Within HSE06 hybrid DFT, Sr on Hf's site next to Ta on Hf's site in HfZrO4 in Pc (polar orthorhombic phase, Hf and Zr in alternate (001) planes, charge -2, spin 1/2, about C1 symmetry, nucleus: Sr with 8 O at 2.26 to 3.08 Å, part of the defect, 3.52 Å from the atom with the most spin) (remark: the isotropic part lacks core polarization) is found to have a smallest-magnitude principal value of the ⁸⁷Sr hyperfine tensor of 0.07 MHz, an intermediate-magnitude principal value of the ⁸⁷Sr hyperfine tensor of 0.24 MHz and a ⁸⁷Sr hyperfine principal component Azz (largest in magnitude) of 0.25 MHz.